DFT results

- MgAgGa (P-6m2): r2SCAN meta-GGA wavelength of the reflectance dip 710 nm, dip reflectivity R_dip 58 %
- PbAg2Cs3Br9 (P-3m1, No. 164): r²SCAN+rVV10 wavelength of the reflectance dip 460 nm, dip reflectivity R_dip 5 %